Simulation summary

| Crystal | Case | Method | Remark | Dopant solution energy (rocksalt SrO consumed, monoclinic HfO2 formed) [eV per Sr] | ΔE_vac(doped) − ΔE_vac(undoped), both taken as the originally higher-E_vac face minus the originally lower one [eV] |
|---|---|---|---|---|---|
| a free-standing (001) film of 6 cation layers cut from monoclinic (P21/c) Hf0.5Zr0.5O2 | Hf and Zr in alternate planes, 2×1 cell, bare, doped with 1 Sr for Hf and 1 O vacancy per 53 Å² cell, dopants in the outermost cation layer at the face with the lower vacuum level before doping | LDA on r2SCAN+rVV10 geometries | not checked against measurements; includes a lasting rearrangement of the host | -1.671 | 1.25 |